a mean-field microkinetic model on r2SCAN+rVV10//rev-vdW-DF2 (worse than guessing on published processes) predicts that thermal ALD of Mo on Mo(110) from MoH2Cp2, then O2, then NH3 (doses: 10 Pa for 2 s then 100 Pa for 10 s then 100 Pa for 10 s, with 5 s purges) (remark: this model missed its lab check; the model has no sink for the precursor's carbon, so any that stays limits growth; saturation is unsure, as dense layers rebuild the surface; no growth of Mo, with solid MoO2 favoured; that may be false, as this functional puts deposition too far uphill; a gap in growth may be false, as a full layer can jam in the model) has a net areal density of Mo atoms added per cycle at 200 °C of 0.00 atoms/nm².